{"formula": "niobium carbide (NbC)", "sg": "Fm-3m, #225", "case": "(110)[1-10] shear loading, all other σij = 0", "xc": "r²SCAN", "remark": "past the first instability in r2SCAN", "Nb-C bond length (most elongated bond of this type) under a shear strain of 10.5% [Å]": 2.382, "Nb-C bond length (most elongated bond of this type) under a shear strain of 14% [Å]": 2.438, "Nb-C bond length (most elongated bond of this type) under a shear strain of 17.5% [Å]": 2.498, "Nb-C bond length (most elongated bond of this type) under a shear strain of 21% [Å]": 2.562, "Nb-C bond length (most elongated bond of this type) under a shear strain of 24.5% [Å]": 2.626, "Nb-C bond length (most elongated bond of this type) under a shear strain of 28% [Å]": 2.691}